Simulation summary

With GGA-PBE, we obtain for GaB$_{2}$P$_{3}$ [I$\bar{4}$m2] a hole mass (harmonic mean over directions) of 0.257 m_e. Calculations on zinc blende CdSe ((001) biaxial strain, ε = -1%) with GLLB-SC yield a hole mass (harmonic mean over directions) of 0.233 m_e. Experiment gives unstrained CdSe (P63mc) a hole mass of 0.6 m_e (density-of-states). With r²SCAN, we obtain for T2-MgAl2C2 [P-3m1] a hole mass (harmonic mean over directions) of 0.611 m_e. Calculations on w-AlN ((0001) biaxial strain, ε = +2%) with WC yield a hole mass (harmonic mean over directions) of 0.645 m_e. With GGA-PBE, we obtain for SnSiO4 [I-4] (on the lattice of GeSiO4) (remark: doubtful) a hole mass (harmonic mean over directions) of 3.563 m_e. Calculations on w-BN [P63mc] with rSCAN yield a hole mass (harmonic mean over directions) of 0.668 m_e. With MS2, we obtain for B3 AlAs (under biaxial strain of +2% in the (111) plane, other dimensions fixed) a hole mass (harmonic mean over directions) of 0.275 m_e, an energy relative to the unstrained cell of 10.56 meV/atom and a mean in-plane stress, positive in tension of 3.547 GPa. With GGA-PBE, we obtain for defect chalcopyrite ZnGa2S4 [I-4] a hole mass (harmonic mean over directions) of 0.473 m_e. With WC, we obtain for TiSiC$_{2}$ [P3m1] a hole mass (harmonic mean over directions) of 0.311 m_e. Calculations on perovskite KMgF3 [Pm-3m] (at 6 GPa) with PBEsol+D3(BJ) (remark: doubtful) yield a hole mass (harmonic mean over directions) of 2.209 m_e. With GGA-PBEsol, we obtain for LiKTe [P4/nmm] (external pressure of 4 GPa) (remark: doubtful) a hole mass (harmonic mean over directions) of 0.677 m_e. With GGA-PBE, we obtain for ordered Zr$_{0.5}$Hf$_{0.5}$O$_{2}$ [I4$_{1}$/a] (same cell size and shape as ZrGeO$_{4}$) (remark: doubtful) a hole mass (harmonic mean over directions) of 1.260 m_e. Calculations on GeC [R$\bar{3}$m] (under uniaxial strain of -1.2% in the [0001] direction) with GGA-PBEsol yield a hole mass (harmonic mean over directions) of 0.308 m_e, a shear modulus (Hill average) of 135.7 GPa, a Young's modulus (Hill average) of 322.3 GPa, an elastic constant C11 of 387.3 GPa and an elastic constant C12 of 71.76 GPa. With revPBE, we obtain for ZnMgSSe [P3m1] a hole mass (harmonic mean over directions) of 0.500 m_e. Calculations on zinc-blende CdS [F-43m] (-0.75% biaxial strain in the (111) plane) with GGA-PBEsol yield a hole mass (harmonic mean over directions) of 0.269 m_e, a shear modulus (Hill average) of 17.14 GPa, a Young's modulus (Hill average) of 47.18 GPa, an energy relative to the unstrained cell of 0.886 meV/atom and a mean in-plane stress, positive in tension of -0.730 GPa. As measured, unstrained CdS (P63mc) has a hole mass of 0.8 m_e (300 K). As measured, unstrained CdS (hexagonal, P63mc) has a shear modulus of 15 GPa (293 K, polycrystal average from single-crystal data) and a Young's modulus of 42 GPa (293 K, polycrystal average from single-crystal data). Calculations on cubic diamond (C) (under uniaxial strain of +1.6% in the [001] direction) with GGA-PBEsol yield a hole mass (harmonic mean over directions) of 0.337 m_e, an energy relative to the unstrained cell of 4.519 meV/atom and a uniaxial stress, positive in tension of 16.40 GPa. In experiments on unstrained C (diamond, Fd-3m), the hole mass is 1.1 m_e (300 K).